Simulation summary

We ran r2SCAN on Ba2Au4Zn3Ga [P-4m2] (under biaxial strain of +1.5% in the (001) plane) and found that its unit-cell edge length a is 4.813 angstrom, its c is 9.912 angstrom, its density ρ is 9.606 g/cc, its avg. NN distance rNN is 2.807 angstrom, its shortest Ba nearest-neighbour distance is 3.415 angstrom and its longest Ba–neighbour distance in the first coordination sphere is 3.678 angstrom.
When scandium sesquitelluride [Fddd] (under +3.6% shear between [100] and [001]) is calculated with PET-OMAD-S (machine-learned potential), the energy relative to the unstrained structure is 3.533 meV atom⁻¹ and the shearing stress is 1.106 GPa.